F on O's site next to Ge on Al's site in alpha-Al2O3 (R-3c) (charge -1, spin 1/2, about C1 symmetry, nucleus: F with 3 Al at 1.80 to 2.02 Å, part of the defect, 2.24 Å from the atom with the most spin) was studied in r2SCAN on HSE06 geometries (remark: this charge is never the stable one; in a test radical the isotropic part was over 25% off the all-electron value), where its isotropic ¹⁹F hyperfine coupling constant equals -113 MHz and its axial component b of the fluorine-19 hyperfine interaction (A∥ = a_iso + 2b) equals 24.4 MHz. Within DD-PBE0 on HSE06 geometries, the Ti-F pair (Ti_Zr–F_i) in monoclinic zirconium oxide (charge -2, spin 1/2, about C1 symmetry, nucleus: F with 3 Zr at 2.21 to 2.38 Å and 5 O at 2.30 to 2.53 Å, part of the defect, 3.26 Å from the atom with the most spin) is found to have an isotropic ¹⁹F hyperfine coupling constant of 0.07 MHz, an axial component b of the fluorine-19 hyperfine interaction (A∥ = a_iso + 2b) of 3.18 MHz and an atomic spin population (Voronoi partitioning) of 0.003 electrons. Within HSE06, the Ca-F pair (Ca_Hf–F_O) in monoclinic hafnium dioxide (charge 0, spin 1/2, on the O site with 3 Hf at a mean 2.08 Å, about C1 symmetry, nucleus: F with 2 Hf at 2.09 to 2.22 Å and 1 Ca at 2.23 Å, part of the defect, 2.94 Å from the atom with the most spin) (remark: this charge is never the stable one; in a test radical the isotropic part was over 25% off the all-electron value) is found to have an isotropic ¹⁹F hyperfine coupling constant of 0.22 MHz and an axial component b of the fluorine-19 hyperfine interaction (A∥ = a_iso + 2b) of 3.05 MHz. Within r2SCAN on HSE06 geometries, F on O's site next to Ga on Hf's site in HfZrO4 (Pc) (polar orthorhombic phase, Hf and Zr in alternate (001) planes, charge +1, spin 1/2, on the O site with 2 Hf and 1 Zr at a mean 2.11 Å, about C1 symmetry, nucleus: F with 1 Hf at 2.08 Å and 1 Zr at 2.21 Å, part of the defect, 2.66 Å from the atom with the most spin) (remark: a lower, rearranged state exists; in a test radical the isotropic part was over 25% off the all-electron value) is found to have an isotropic ¹⁹F hyperfine coupling constant of -2.32 MHz and an axial component b of the fluorine-19 hyperfine interaction (A∥ = a_iso + 2b) of 11.8 MHz. The Al-F pair (Al_Ge–F_O) in alpha-quartz germanium oxide (charge +1, spin 1/2, about C1 symmetry, nucleus: F with 1 Al at 1.77 Å and 1 Ge at 1.88 Å, part of the defect, 2.87 Å from the atom with the most spin) was studied in PBEsol on HSE06 geometries (remark: HSE06, which gave the structure, may spread the hole too far; in a test radical the isotropic part was over 25% off the all-electron value), where its isotropic ¹⁹F hyperfine coupling constant equals -8.49 MHz and its axial component b of the fluorine-19 hyperfine interaction (A∥ = a_iso + 2b) equals 1.15 MHz. Within PBEsol on HSE06 geometries, Sc on Si's site next to interstitial F in 4H-SiC (P63mc) (4H polytype, charge +1, spin 1/2, on the quasi-cubic site of Si, about Cs symmetry, nucleus: F with 1 C at 1.45 Å and 1 Sc at 1.88 Å, part of the defect, 2.48 Å from the atom with the most spin) (remark: in a test radical the isotropic part was over 25% off the all-electron value) is found to have an isotropic ¹⁹F hyperfine coupling constant of 69.8 MHz and an axial component b of the fluorine-19 hyperfine interaction (A∥ = a_iso + 2b) of 22.6 MHz. Within PBEsol on HSE06 geometries, the F-F pair (F_O–F_O) in rutile titania (P4_2/mnm) (charge 0, spin 1, about C2 symmetry, nucleus: F with 3 Ti at 2.12 to 2.14 Å, part of the defect, 4.06 Å from the atom with the most spin, mean of 2 alike) (remark: in a test radical the isotropic part was over 25% off the all-electron value) is found to have an isotropic ¹⁹F hyperfine coupling constant of -0.10 MHz and an axial component b of the fluorine-19 hyperfine interaction (A∥ = a_iso + 2b) of 0.27 MHz. Within DD-PBE0 on HSE06 geometries, the Ca-F pair (Ca_Ga–F_i) in wurtzite gallium(III) nitride (P6_3mc) (charge -1, spin 1/2, about C1 symmetry, nucleus: F with 3 Ga at 2.00 to 2.19 Å, 1 Ca at 2.19 Å and 1 N at 2.25 Å, part of the defect, 2.25 Å from the atom with the most spin) is found to have an isotropic ¹⁹F hyperfine coupling constant of 69.9 MHz, an axial component b of the fluorine-19 hyperfine interaction (A∥ = a_iso + 2b) of 80.5 MHz and an atomic spin population (Voronoi partitioning) of 0.039 electrons.